Simulation summary

1. Os in P63/mmc, isolated 0.65 nm thick (0001) slab, thickness: 3 atomic layers, adsorbate: N (ordered, top side only), coverage: 7.7 atoms/nm²: r²SCAN (remark: not checked against measurements) [E(slab + n N) − E(slab) − (n/2) E(N2)]/n without ZPE -0.35 eV